Calculated properties

Task: estimate the r²SCAN+rVV10 result for a neutral Hg vacancy in Hg2BeTe3 [Cc].
Answer: total magnetic moment change ΔM upon vacancy formation 0.00 Bohr magnetons

Q: What does r2SCAN give for a neutral O vacancy in Ti2TaO6 [P42/mnm]?
A: The total magnetic moment change ΔM upon vacancy formation is 2 Bohr magnetons.

Task: estimate the r2SCAN result for a neutral C vacancy in Zr4Al3C6 [P63/mmc].
Answer: total magnetic moment change ΔM upon vacancy formation 0.00 Bohr magnetons

Q: What does r2SCAN give for the neutral point defect Vac_Cu in orthorhombic CuSbS [Pnma]?
A: The total magnetic moment change ΔM upon vacancy formation is 0.00 Bohr magnetons.